Calculated properties

cubic FeMnNiV (F-43m) was studied in r²SCAN, where its ΔE_f equals -0.05 eV per atom.

orthorhombic LaSn2 (Cmmm) was studied in PBE, where its ΔE_f equals -0.67 eV per atom.

orthorhombic NNaSeTi (Pmmn) was studied in r2SCAN+rVV10, where its ΔE_f equals -1.50 eV per atom.

orthorhombic CaO3Pt (Cmcm) was studied in HSE06, where its ΔE_f equals -1.62 eV per atom.

tetragonal Cl4SrZn (I41/a) was studied in rev-vdW-DF2, where its ΔE_f equals -2.00 eV per atom.

TlBiO2 (Pm) was studied in r²SCAN, where its ΔE_f equals -1.04 eV per atom.

Within r2SCAN+rVV10, KCoTiO4 (P21/m) is found to have a ΔE_f of -2.37 eV per atom.

Within r²SCAN, trigonal Cu6P2S (P-3m1) is found to have a ΔE_f of -0.13 eV per atom.